Q: What does r²SCAN with a full core hole give for the mean spectrum of 8 random O atoms in a-InGaZnO4 obtained at a quenching rate of 270 K ps⁻¹ (defect-free, quenched sample 3, 1 eV broadening, energy scale calibrated to ZnO's measured peak) (remark: such values missed their lab check; a learned potential made the glass)?
A: The rising-edge energy at 0.25 Mb in the O K-edge absorption spectrum is 531.77 eV, the centre of gravity of the oxygen K-edge X-ray absorption spectrum over 528–548 eV is 538.42 eV and the O K-edge absorption peak energy (single peak) is 534.2 eV.